- an O vacancy near the interface of orthorhombic HfO2(100) on amorphous Al2O3, 0.8 Å into the orthorhombic HfO2 from interface 1, at a site bonded to 1 Al + 2 Hf: hybrid DFT (HSE06) (remark: one site in one model; this method missed its lab check) vertical +1→0 CTL above the VBM of o-HfO2 5.81 eV, reorganisation energy released in charge state 0 after vertical charge transition from +1 1.16 eV, vertical 0→+1 CTL above the VBM of o-HfO2 3.28 eV, reorganisation energy released in charge state +1 after vertical charge transition from 0 1.37 eV, ΔQ (+1/0) 4.2 amu^½ Å